Computed values

We ran r2SCAN meta-GGA on a Zn atom (bonded to 4 O; 3.42 Å from the defect) at an O vacancy holding one H (charge +1; as H on metal; the missing O was bonded to 2 In and 1 Zn; nearest metals In at 2.1 Å, In at 2.1 Å, Zn at 2.3 Å, Ga at 2.9 Å and Zn at 3.1 Å) in InGaZnO4 with an amorphous structure (remark: such values missed their lab check; a learned potential made the glass; the structure isn't a minimum in HSE06) and found that its C_Q(⁶⁷Zn) is 17.2 MHz and its electric field gradient asymmetry parameter is 0.86.